Calculated properties

amorphous SiO2 with 4.1 OH per nm², reaction O-H* + SiCl4 → O-SiCl3* + HCl (first ligand exchange), 1.45 nm² cell by ωB97M-V//r²SCAN+rVV10 (remark: r2SCAN+rVV10 missed its lab check on barriers; one patch of a glass that a learned potential made) => activation barrier (from the adsorbed state) 1.20 eV, transition-state energy (relative to the separated reactants) 0.55 eV, reverse barrier (from the adsorbed products) 1.24 eV, overall barrier (largest rise from any state to a later one, desorption included) 1.20 eV
clean AlN(101̄0), reaction SiMe3(NMe2) → SiMe3* + NMe2* (dissociative adsorption), periodic surface cell, 0.93 nm² by r²SCAN+rVV10 (remark: this method missed its lab check on barriers) => activation barrier (from the adsorbed state) 0.33 eV, transition-state energy (relative to the separated reactants) -1.58 eV, reverse barrier 1.07 eV
beta-Si₃N₄ (0001) surface, 6.0 NH₂/nm² + 6.0 NH/nm², reaction N-GaMe2* + NH3 → N-GaMe(NH2)* + CH4 (co-reactant's ligand exchange; following N-H* + GaMe3 → N-GaMe2* + CH4; the grafted Ga is bonded to one N and one NH2 of the surface), periodic surface cell, 1.50 nm² by ωB97M-V//r²SCAN+rVV10 with a CCSD(T) cluster correction (remark: r2SCAN+rVV10 missed its lab check on barriers) => activation barrier (from the adsorbed state) 1.77 eV, transition-state energy (relative to the separated reactants) 1.34 eV, reverse barrier (from an intermediate) 2.13 eV
Si(100)-(2×1), with one F on each dimer atom, etch step F2(g) → F (on a further Si) + F (on the site's neighbour Si), with the surface's As-Si and Si-Si parted (the first reaction of F2 near the Si-Si back bond of (*Si)2(*SiF)SiF; doped with As; As in place of a subsurface Si, two bonds from the site), 1.18 nm² cell by r²SCAN+rVV10 (remark: this method missed its lab check on barriers; another bond may react more easily; for very heavy doping, and the dopant's effect is uncertain by about 0.1 eV; no saddle was found) => activation barrier (from the start of the path) 0.00 eV